First-principles data

Crystal; Symmetry; Case; Method; Remark; Result
trinickel silicide; Pm-3m, cubic; vanadium diffusion via vacancies, on the Ni sublattice, in a pair with one Ni vacancy; r2SCAN; -; "q_Bader(V) at the transition state 1.09 e; V magnetic moment at the saddle point 1.08 Bohr magnetons; saddle-point relaxation volume 3.0 Å3; closest V-Ni contact in the saddle-point configuration 2.42 angstrom; closest V-Si contact in the saddle-point configuration 2.49 angstrom"
an extra V atom in amorphous Cu50Zr50; -; relaxed from the largest voids, mean over sites; r2SCAN; a learned potential made the glass; "Q_B(V) at the TS of the lowest-E_a hop -0.36 e; V Bader volume in the transition state for the lowest-barrier migration hop 17.4 Å3; μ(V) at the saddle point, lowest-barrier hop 1.80 Bohr magnetons; nearest-neighbour distance of V at the saddle point of the lowest-barrier hop 2.45 angstrom"
niobium subnitride; P-31m, trigonal; one excess V atom, occupying a N site after displacing its N atom; r2SCAN; -; "q_Bader(V) -0.25 e; μ(V) 0 Bohr magnetons; trace of the relaxation volume tensor 16.8 Å3; minimum V-N distance 2.18 angstrom; minimum V-Nb distance 2.39 angstrom"